Calculated properties

compound & symmetry & functional & remark & result \\
\hline
HfPdGe & P63mc & r²SCAN & doubtful & basal-plane resistivity due to electron-phonon scattering at 300 K 48.41 uOhm cm; phonon-limited resistivity along the c axis at 300 K 125.8 uOhm cm; EPC constant λ 0.415; electronic mean free path ℓ at 300 K 25.82 nm \\
LaIr₂B₂C & I4/mmm & GGA-PBEsol & - & basal-plane resistivity due to electron-phonon scattering at 300 K 12.41 uOhm cm; phonon-limited resistivity along the c axis at 300 K 20.71 uOhm cm; EPC constant λ 0.328; electronic mean free path ℓ at 300 K 9.768 nm \\
Pt₂Rh & P3̄m1 & r²SCAN & - & basal-plane resistivity due to electron-phonon scattering at 300 K 11.09 uOhm cm; phonon-limited resistivity along the c axis at 300 K 12.02 uOhm cm; EPC constant λ 0.640; electronic mean free path ℓ at 300 K 3.974 nm \\
TaTiB4 & P6/mmm & GGA-PBEsol & - & basal-plane resistivity due to electron-phonon scattering at 300 K 5.072 uOhm cm; EPC constant λ 0.295; electronic mean free path ℓ at 300 K 17.57 nm \\